crystal, system, functional, remark, result
clean molybdenum (110) surface, "MoCl5 adsorbed on a full inhibitor layer of butyl(dimethylamino)dimethylsilane (bound by SiMe2(nBu)(NMe2) → SiC8H20N* + ½ H2; 2.0 per nm²), 1.54 nm² cell, gas at 10 Pa", transition-state theory on r2SCAN+rVV10, "not checked against measurements; the adsorbed precursor is ionized, so this holds only at about one per cell; with estimated vibrations", "base-10 logarithm of the equilibrium fractional coverage of the intact adsorbate at 400 °C, without reactions 0.0"
one H substituting for O in amorphous In-Ga-Zn oxide (In:Ga:Zn = 1:2:1), mean over sites, r2SCAN + transition-state theory, a learned potential made the glass; not checked against measurements; in r2SCAN it would probably ionise first at some sites, "log10 of the rate in Hz at 100 °C for the lowest-barrier hop that takes H off a metal and into a hydroxyl, charge +1 -2.2; log10 of the rate in Hz at 250 °C for the lowest-barrier hop that takes H off a metal and into a hydroxyl, charge +1 2.2; log10 of the rate in Hz at 400 °C for the lowest-barrier hop that takes H off a metal and into a hydroxyl, charge +1 4.7"
polar o-phase (Pca21) HfO2 (001) film with 6 layers of metal ions and vacuum on both sides, "polar axis c, 1×2 cell, with 2 × (OH⁻ added on the positive face and H⁺ added on the negative face), doped with 1 La for Hf and 1 interstitial H per 52 Å² cell, dopants in the outermost cation layer at the polarization's negative face", r2SCAN+rVV10, not checked against measurements, "doping reaction energy (reactants: H2O and hexagonal La2O3, by-product: monoclinic HfO2) -2.412 eV per La"
adsorbate-free Ru(0001), "Cl atom (bonded to Al) of intact adsorbed AlCl3, coverage 0.99 per nm²", r2SCAN ΔSCF on r2SCAN+rVV10 geometries, "its lab check passed, but had no case like this; at best metastable, as a reacted form is lower", BE(Cl 2p3/2) relative to the Fermi edge with single-line experimental calibration 198.22 eV